PBEsol+DMFT run on hexagonal Ir3Ni3Ge2Si [P-62m] finished: theoretical band gap = 0.0 eV